With r2SCAN+rVV10, we obtain for gamma-TiAl [P4/mmm] (-3% uniaxial strain along [001], other dimensions held) a density of states N(E) averaged over approximately EF ± 0.2 eV of 0.793 states/eV per atom, a Fermi-surface average of vF of 4.106 10⁵ m/s, an E_strain of 8.859 meV per atom and a stress along the uniaxial loading direction (positive for tension) of -5.668 GPa.